Relaxed structures from a DFT study of Fe on Ga's site at the Ga core of the 30° Shockley partial in GaSb (F-43m)

They can include metastable forms and reference structures, such as a clean host or a free molecule. Learned potentials proposed many of the starting structures, and made any amorphous part.

The defect in the dipole's cell (FeGa287Sb288, charge +1, net moment 4 μB), relaxed in r2SCAN:
576
Lattice="23.1983 -21.2788 1.0439 21.9976 21.2788 -0.9209 0 0 17.3492" pbc="T T T"
Sb 13.515 10.185 -0.393
Ga 16.039 11.06 -0.254
Ga 31.077 11.063 -0.311
Sb 18.605 6.641 -0.201
Sb 26.131 6.623 -0.166
Ga 21.116 7.513 -0.166
Ga 28.626 7.502 -0.221
Sb 21.086 10.17 -0.181
Sb 28.593 10.154 -0.228
Ga 23.593 11.047 -0.175
Sb 16.065 13.728 -0.228
Ga 26.093 14.588 -0.167
Ga 18.673 3.986 -0.127
Ga 26.204 3.97 -0.106
Sb 23.593 13.705 -0.137
Ga 18.589 14.599 -0.149
Sb 26.121 17.245 -0.086
Sb 18.657 17.259 -0.054
Ga 21.18 18.155 -0.031
Sb 14.02 -0.481 0.15
Ga 23.831 0.431 0.051
Ga 16.463 0.451 0.058
Ga 14.039 -3.145 0.305
Ga 29.067 -3.1 0.26
Sb 34.251 -3.86 0.39
Ga 11.611 -6.829 0.502
Ga 34.192 -6.545 0.523
Sb 11.629 -4.215 0.509
Sb 9.08 -7.584 0.64
Ga 6.61 -3.13 0.771
Fe 36.742 -3.031 0.92
Sb 6.652 -0.452 0.933
Ga 4.216 0.483 1.047
Sb 44.599 -0.457 1.184
Ga 42.122 0.445 1.253
Sb 4.569 3.123 1.306
Ga 7.125 3.992 1.374
Sb 36.962 -0.461 1.472
Sb 7.183 6.653 1.478
Ga 37.32 4.054 1.628
Sb 37.359 6.693 1.666
Ga 9.719 7.504 1.69
Ga 12.257 11.109 1.747
Sb 12.361 3.046 1.83
Sb 34.842 3.204 1.827
Ga 32.364 7.559 1.802
Sb 32.344 10.199 1.829
Ga 14.867 3.978 1.947
Sb 14.811 6.639 1.859
Sb 29.889 6.632 1.937
Sb 17.31 10.182 1.928
Ga 27.342 11.036 1.949
Sb 10.369 -0.674 2.004
Ga 29.952 3.976 2.006
Sb 22.374 6.627 2.012
Ga 17.328 7.521 1.952
Ga 24.876 7.504 2.004
Sb 24.843 10.159 1.991
Ga 19.826 11.056 1.984
Sb 19.84 13.715 2.022
Sb 27.332 13.688 1.982
Ga 22.35 14.597 2.042
Sb 32.539 -0.438 2.128
Sb 19.943 3.094 2.065
Sb 27.466 3.086 2.065
Ga 22.445 3.972 2.076
Sb 22.403 17.256 2.133
Ga 24.91 18.153 2.109
Sb 25.133 -0.454 2.21
Ga 20.098 0.444 2.241
Ga 27.627 0.432 2.166
Sb 17.61 -0.448 2.288
Ga 12.737 0.439 2.263
Sb 20.267 -18.167 2.388
Ga 22.769 -17.264 2.35
Sb 22.837 -14.609 2.434
Ga 25.348 -13.724 2.442
Ga 22.832 -6.641 2.441
Sb 22.772 -3.986 2.37
Ga 17.756 -3.103 2.396
Ga 25.275 -3.107 2.373
Ga 17.853 -13.709 2.5
Sb 17.856 -11.059 2.525
Sb 25.371 -11.066 2.474
Ga 20.355 -10.177 2.476
Ga 27.886 -10.187 2.519
Sb 20.331 -7.523 2.458
Sb 27.877 -7.527 2.491
Ga 15.316 -6.663 2.538
Sb 15.274 -4.008 2.483
Sb 30.359 -3.983 2.47
Ga 32.876 -3.062 2.502
Ga 30.393 -6.642 2.571
Ga 10.339 -3.264 2.615
Sb 32.944 -11.094 2.682
Ga 12.852 -10.224 2.664
Sb 12.836 -7.581 2.695
Sb 35.473 -7.487 2.722
Ga 34.829 0.695 2.69
Ga 7.827 -6.715 2.826
Sb 7.843 -4.072 2.886
Ga 38 -6.617 2.962
Sb 38.066 -3.936 3.027
Ga 8.113 0.455 2.993
Ga 40.619 -3.123 3.173
Sb 3.053 -0.458 3.219
Ga 0.58 0.458 3.288
Sb 40.889 -0.468 3.408
Ga 38.427 0.429 3.54
Sb 8.434 3.07 3.529
Sb 38.546 3.107 3.751
Ga 11.001 3.887 3.922
Sb 10.996 6.578 3.891
Ga 36.115 7.556 3.853
Sb 13.516 10.187 3.944
Ga 33.633 4.158 3.989
Sb 33.596 6.768 3.981
Ga 13.516 7.506 4
Ga 31.096 11.052 4.022
Sb 18.598 6.634 4.137
Ga 28.637 7.515 4.111
Sb 28.6 10.167 4.108
Ga 16.035 11.074 4.079
Sb 16.053 13.747 4.106
Sb 16.152 3.092 4.159
Sb 31.213 3.086 4.158
Ga 18.666 3.976 4.213
Ga 26.207 3.969 4.228
Sb 26.142 6.625 4.168
Ga 21.11 7.511 4.172
Sb 21.086 10.169 4.155
Ga 23.594 11.05 4.162
Sb 23.604 13.709 4.198
Ga 18.581 14.601 4.192
Ga 26.108 14.594 4.169
Sb 26.159 17.255 4.247
Ga 31.286 0.403 4.307
Sb 23.715 3.088 4.255
Sb 18.646 17.26 4.301
Ga 21.164 18.155 4.317
Sb 28.813 -0.457 4.388
Sb 21.395 -0.449 4.395
Ga 16.294 0.447 4.427
Ga 23.882 0.436 4.371
Sb 24.002 -18.158 4.514
Ga 26.524 -17.258 4.526
Ga 21.512 -3.102 4.529
Sb 13.793 -0.476 4.544
Ga 19.032 -17.265 4.575
Sb 26.598 -14.602 4.615
Ga 21.59 -13.72 4.611
Sb 21.604 -11.063 4.642
Ga 24.11 -10.181 4.639
Sb 24.091 -7.525 4.619
Ga 19.078 -6.645 4.628
Ga 26.602 -6.65 4.645
Sb 19.02 -3.991 4.562
Sb 26.55 -3.994 4.563
Ga 14.011 -3.126 4.646
Ga 29.06 -3.101 4.604
Sb 19.09 -14.609 4.651
Ga 29.122 -13.722 4.68
Sb 29.159 -11.058 4.702
Ga 16.607 -10.184 4.705
Sb 16.585 -7.534 4.692
Sb 14.122 -11.089 4.8
Ga 31.684 -10.176 4.823
Sb 31.7 -7.499 4.764
Ga 11.549 -6.654 4.849
Sb 34.253 -3.876 4.756
Ga 34.222 -6.562 4.86
Sb 11.525 -3.983 4.861
Sb 9.074 -7.578 4.977
Ga 6.67 -3.143 5.102
Ga 36.826 -3.083 5.235
Sb 6.918 -0.476 5.21
Ga 34.901 0.696 5.204
Ga 4.419 0.455 5.337
Sb 44.514 -0.457 5.555
Ga 42.035 0.454 5.643
Sb 4.597 3.112 5.632
Sb 37.188 -0.466 5.71
Ga 7.14 3.983 5.693
Sb 7.193 6.647 5.803
Ga 37.344 4.066 5.934
Sb 37.368 6.702 6.003
Ga 9.725 7.502 6.02
Sb 34.877 3.198 6.087
Ga 12.256 11.101 6.086
Sb 12.322 3.028 6.187
Sb 14.798 6.623 6.201
Ga 32.358 7.568 6.184
Sb 32.343 10.205 6.186
Ga 14.848 3.955 6.292
Ga 29.943 3.981 6.306
Sb 22.377 6.627 6.346
Sb 29.883 6.636 6.276
Ga 17.318 7.513 6.287
Ga 24.879 7.503 6.335
Sb 17.305 10.178 6.258
Sb 24.842 10.157 6.326
Ga 19.824 11.049 6.319
Ga 27.341 11.032 6.288
Sb 27.327 13.682 6.326
Sb 32.744 -0.384 6.417
Sb 19.948 3.094 6.399
Sb 27.46 3.087 6.405
Ga 22.449 3.973 6.412
Sb 19.842 13.709 6.354
Ga 22.354 14.596 6.373
Ga 24.922 18.158 6.434
Ga 20.125 0.444 6.537
Ga 27.579 0.433 6.548
Sb 22.415 17.254 6.462
Sb 17.645 -0.453 6.558
Sb 25.099 -0.457 6.575
Sb 20.253 -18.162 6.734
Ga 22.76 -17.262 6.694
Sb 22.771 -3.987 6.712
Ga 17.758 -3.107 6.719
Ga 25.273 -3.108 6.712
Sb 22.832 -14.606 6.774
Ga 17.86 -13.704 6.834
Ga 25.342 -13.715 6.783
Sb 25.373 -11.057 6.811
Ga 20.356 -10.174 6.817
Sb 20.329 -7.521 6.802
Sb 27.889 -7.516 6.828
Ga 22.83 -6.642 6.782
Sb 15.278 -4.012 6.802
Sb 30.381 -3.959 6.805
Ga 32.898 -3.02 6.846
Ga 12.57 0.423 6.763
Sb 17.859 -11.055 6.866
Ga 27.89 -10.177 6.859
Ga 15.322 -6.666 6.863
Ga 30.409 -6.624 6.905
Sb 32.944 -11.097 7.018
Ga 12.852 -10.226 6.967
Sb 12.84 -7.586 6.96
Sb 35.471 -7.498 7.074
Ga 10.309 -3.259 7.14
Ga 7.821 -6.726 7.17
Ga 38 -6.648 7.325
Sb 7.819 -4.086 7.259
Sb 38.049 -3.984 7.44
Ga 40.59 -3.113 7.519
Sb 3.109 -0.451 7.48
Ga 7.94 0.48 7.498
Ga 0.633 0.46 7.567
Sb 10.292 -0.667 7.752
Sb 40.771 -0.45 7.804
Sb 8.395 3.092 7.885
Ga 38.284 0.483 7.962
Sb 38.514 3.142 8.098
Sb 10.985 6.583 8.233
Ga 36.111 7.566 8.191
Ga 10.978 3.898 8.271
Ga 33.644 4.008 8.307
Sb 33.628 6.664 8.311
Ga 13.509 7.504 8.34
Sb 13.516 10.182 8.282
Sb 28.594 10.154 8.446
Ga 16.041 11.055 8.419
Ga 31.078 11.062 8.362
Sb 16.069 13.72 8.447
Sb 16.17 3.09 8.495
Sb 31.178 3.118 8.486
Ga 18.672 3.987 8.546
Sb 18.604 6.642 8.471
Sb 26.131 6.623 8.508
Ga 21.115 7.513 8.508
Ga 28.627 7.502 8.453
Sb 21.085 10.17 8.493
Ga 23.593 11.047 8.499
Sb 23.592 13.705 8.537
Ga 18.591 14.596 8.525
Ga 26.093 14.588 8.507
Ga 31.405 0.475 8.558
Sb 23.71 3.085 8.594
Ga 26.204 3.97 8.568
Sb 26.122 17.244 8.589
Sb 18.66 17.255 8.622
Ga 21.181 18.155 8.646
Sb 21.341 -0.449 8.745
Sb 28.913 -0.447 8.689
Ga 23.831 0.432 8.724
Ga 16.463 0.451 8.732
Sb 24.014 -18.159 8.843
Sb 14.02 -0.481 8.824
Ga 19.02 -17.266 8.922
Ga 26.535 -17.261 8.851
Sb 26.604 -14.605 8.943
Sb 19.005 -3.987 8.901
Sb 26.556 -3.986 8.899
Ga 21.499 -3.101 8.866
Ga 29.068 -3.097 8.935
Sb 19.083 -14.609 8.993
Ga 21.585 -13.722 8.952
Ga 29.13 -13.733 9.01
Sb 21.606 -11.064 8.98
Sb 29.16 -11.067 9.037
Ga 16.596 -10.185 9.043
Ga 24.112 -10.18 8.978
Sb 16.569 -7.533 9.033
Sb 24.099 -7.523 8.955
Ga 19.063 -6.642 8.968
Ga 26.61 -6.643 8.98
Ga 14.039 -3.145 8.98
Sb 14.099 -11.065 9.138
Sb 31.693 -7.503 9.105
Sb 34.228 -3.88 9.106
Ga 31.683 -10.181 9.159
Ga 11.612 -6.829 9.178
Ga 34.211 -6.566 9.205
Sb 11.629 -4.215 9.184
Sb 9.08 -7.585 9.314
Ga 6.611 -3.13 9.446
Ga 36.771 -3.038 9.603
Sb 6.652 -0.453 9.608
Ga 4.216 0.482 9.722
Sb 44.599 -0.457 9.859
Ga 42.123 0.447 9.93
Sb 4.569 3.123 9.981
Ga 7.125 3.99 10.049
Sb 36.938 -0.397 10.098
Sb 7.181 6.651 10.153
Ga 37.318 4.053 10.307
Sb 37.358 6.691 10.342
Ga 9.718 7.501 10.365
Ga 12.256 11.097 10.424
Sb 12.361 3.046 10.504
Sb 34.835 3.212 10.507
Sb 14.811 6.638 10.534
Ga 32.363 7.563 10.478
Sb 32.344 10.201 10.504
Ga 14.867 3.978 10.622
Sb 29.889 6.633 10.613
Ga 17.329 7.518 10.626
Sb 17.311 10.178 10.602
Ga 27.342 11.036 10.623
Sb 10.368 -0.675 10.679
Sb 19.943 3.095 10.739
Sb 27.464 3.088 10.74
Ga 29.95 3.978 10.681
Sb 22.374 6.627 10.686
Ga 24.877 7.504 10.678
Sb 24.843 10.158 10.665
Ga 19.826 11.054 10.659
Sb 19.84 13.714 10.698
Sb 27.332 13.688 10.656
Ga 22.35 14.597 10.717
Sb 32.522 -0.439 10.807
Ga 27.622 0.434 10.841
Ga 22.445 3.972 10.75
Sb 22.401 17.255 10.81
Ga 24.909 18.152 10.785
Sb 25.131 -0.454 10.884
Ga 12.737 0.438 10.937
Ga 20.098 0.445 10.915
Ga 22.768 -17.265 11.026
Sb 22.77 -3.986 11.043
Ga 25.272 -3.106 11.045
Sb 17.611 -0.448 10.962
Sb 20.266 -18.166 11.064
Sb 22.836 -14.61 11.109
Ga 25.347 -13.724 11.117
Sb 25.371 -11.066 11.148
Sb 20.33 -7.523 11.132
Ga 22.832 -6.641 11.114
Sb 30.352 -3.982 11.147
Ga 17.756 -3.102 11.07
Ga 17.851 -13.709 11.176
Sb 17.856 -11.059 11.2
Ga 20.354 -10.177 11.15
Ga 27.886 -10.187 11.193
Sb 27.878 -7.528 11.166
Ga 15.316 -6.662 11.213
Ga 30.394 -6.642 11.247
Sb 15.275 -4.007 11.158
Ga 32.862 -3.056 11.202
Ga 12.852 -10.223 11.341
Ga 10.339 -3.264 11.29
Ga 34.811 0.7 11.348
Sb 32.942 -11.097 11.357
Sb 12.837 -7.58 11.371
Sb 35.475 -7.502 11.41
Ga 7.827 -6.716 11.5
Ga 38.007 -6.655 11.648
Sb 7.843 -4.072 11.56
Sb 38.064 -3.994 11.748
Ga 8.113 0.454 11.668
Ga 40.611 -3.129 11.843
Sb 3.052 -0.458 11.895
Ga 0.579 0.456 11.964
Sb 40.89 -0.474 12.082
Ga 38.422 0.388 12.201
Sb 8.434 3.069 12.203
Sb 38.541 3.08 12.419
Ga 36.115 7.553 12.53
Ga 11.001 3.885 12.597
Sb 10.996 6.575 12.566
Sb 13.516 10.182 12.621
Ga 33.628 4.165 12.665
Sb 33.593 6.773 12.659
Ga 13.515 7.502 12.677
Ga 31.095 11.053 12.698
Sb 16.152 3.092 12.834
Sb 31.21 3.088 12.834
Sb 18.598 6.634 12.813
Sb 26.142 6.625 12.844
Ga 21.11 7.51 12.847
Ga 28.636 7.516 12.787
Sb 21.086 10.168 12.83
Sb 28.599 10.167 12.782
Ga 23.594 11.049 12.837
Ga 16.038 11.058 12.759
Sb 16.06 13.725 12.786
Ga 26.108 14.594 12.843
Sb 23.714 3.088 12.93
Ga 18.666 3.976 12.888
Ga 26.206 3.969 12.904
Sb 23.604 13.708 12.873
Ga 18.581 14.596 12.87
Sb 26.159 17.254 12.922
Ga 23.881 0.436 13.047
Ga 31.276 0.406 12.984
Sb 18.633 17.255 12.976
Ga 21.154 18.152 12.992
Sb 28.805 -0.456 13.064
Sb 21.394 -0.448 13.07
Ga 16.294 0.447 13.102
Sb 24.001 -18.16 13.189
Ga 26.522 -17.26 13.201
Sb 19.02 -3.991 13.236
Sb 26.538 -3.997 13.237
Ga 21.511 -3.102 13.203
Sb 13.793 -0.476 13.219
Ga 19.022 -17.274 13.251
Sb 19.086 -14.616 13.326
Sb 26.597 -14.604 13.29
Ga 21.585 -13.725 13.286
Sb 21.601 -11.067 13.317
Ga 24.107 -10.184 13.313
Sb 24.088 -7.527 13.293
Ga 26.598 -6.652 13.318
Ga 19.078 -6.645 13.302
Ga 14.012 -3.126 13.321
Ga 29.043 -3.102 13.273
Ga 29.121 -13.724 13.355
Sb 29.157 -11.06 13.376
Ga 16.607 -10.184 13.38
Sb 16.585 -7.534 13.367
Sb 31.698 -7.502 13.441
Sb 34.243 -3.881 13.442
Sb 14.122 -11.091 13.476
Ga 31.682 -10.178 13.498
Ga 11.549 -6.653 13.524
Ga 34.218 -6.566 13.54
Sb 11.525 -3.982 13.536
Sb 9.074 -7.577 13.652
Ga 6.671 -3.144 13.776
Ga 36.817 -3.088 13.929
Sb 6.918 -0.477 13.885
Ga 34.894 0.686 13.863
Ga 4.419 0.454 14.012
Sb 44.511 -0.459 14.231
Ga 42.032 0.446 14.317
Sb 4.597 3.111 14.307
Sb 37.183 -0.47 14.387
Ga 7.14 3.982 14.367
Sb 7.193 6.646 14.477
Ga 37.344 4.047 14.603
Sb 37.368 6.688 14.677
Ga 9.725 7.5 14.695
Sb 34.874 3.188 14.755
Ga 12.254 11.101 14.761
Sb 12.322 3.027 14.862
Sb 14.799 6.622 14.877
Ga 32.357 7.57 14.862
Sb 17.307 10.173 14.938
Sb 32.342 10.207 14.863
Ga 14.848 3.954 14.967
Ga 29.941 3.983 14.98
Sb 22.377 6.627 15.021
Sb 29.882 6.638 14.951
Ga 17.319 7.51 14.965
Ga 24.879 7.503 15.011
Sb 24.842 10.157 15.001
Ga 19.825 11.049 14.995
Ga 27.341 11.032 14.963
Sb 19.843 13.708 15.032
Sb 27.327 13.682 15.001
Ga 22.354 14.595 15.049
Sb 32.738 -0.394 15.084
Sb 19.948 3.094 15.075
Sb 27.459 3.086 15.081
Ga 22.449 3.972 15.087
Sb 22.412 17.253 15.134
Ga 24.919 18.158 15.107
Sb 17.645 -0.453 15.233
Ga 20.125 0.444 15.212
Ga 27.579 0.432 15.227
Sb 25.098 -0.457 15.251
Sb 20.248 -18.167 15.408
Ga 22.756 -17.265 15.369
Sb 22.829 -14.609 15.448
Sb 22.767 -3.988 15.387
Ga 17.758 -3.107 15.394
Ga 25.268 -3.109 15.388
Ga 12.57 0.422 15.438
Ga 17.857 -13.709 15.507
Ga 25.34 -13.717 15.457
Sb 17.857 -11.058 15.54
Sb 25.37 -11.06 15.486
Ga 20.354 -10.177 15.491
Ga 27.887 -10.18 15.533
Sb 20.327 -7.523 15.476
Sb 27.883 -7.52 15.501
Ga 15.322 -6.666 15.538
Ga 22.829 -6.643 15.457
Sb 15.278 -4.012 15.477
Sb 30.359 -3.964 15.47
Ga 32.869 -3.033 15.523
Ga 12.852 -10.227 15.641
Sb 12.84 -7.585 15.635
Ga 30.401 -6.628 15.578
Sb 32.943 -11.099 15.692
Sb 35.467 -7.497 15.753
Ga 7.821 -6.726 15.845
Ga 10.309 -3.259 15.814
Sb 7.819 -4.086 15.934
Ga 38 -6.651 15.991
Sb 38.01 -3.99 16.154
Ga 40.565 -3.124 16.196
Sb 3.108 -0.451 16.155
Ga 0.632 0.458 16.24
Ga 7.94 0.48 16.173
Sb 10.292 -0.667 16.426
Sb 40.767 -0.459 16.478
Sb 8.395 3.092 16.56
Ga 38.273 0.454 16.66
Sb 38.509 3.125 16.775
Ga 10.979 3.898 16.946
Sb 10.986 6.584 16.908
Ga 36.112 7.561 16.862
Ga 33.646 4.001 16.976
Sb 33.629 6.659 16.985
Ga 13.509 7.505 17.015
Ga 31.413 0.474 17.231
Sb 16.17 3.089 17.17
Sb 31.179 3.116 17.159
Sb 23.71 3.085 17.27
Sb 21.34 -0.449 17.421
Sb 28.919 -0.449 17.364
Sb 24.013 -18.16 17.516
Ga 26.534 -17.262 17.526
Ga 21.498 -3.102 17.542
Ga 19.014 -17.274 17.596
Sb 26.604 -14.605 17.618
Ga 21.582 -13.725 17.626
Sb 24.096 -7.524 17.63
Ga 19.063 -6.643 17.642
Sb 19.004 -3.988 17.576
Sb 26.554 -3.986 17.575
Sb 19.08 -14.614 17.666
Ga 29.13 -13.734 17.685
Sb 21.604 -11.067 17.655
Sb 29.159 -11.067 17.711
Ga 16.596 -10.187 17.717
Ga 24.11 -10.182 17.652
Sb 16.568 -7.534 17.708
Ga 26.607 -6.644 17.654
Sb 14.099 -11.068 17.812
Ga 31.683 -10.184 17.833
Sb 31.685 -7.506 17.776
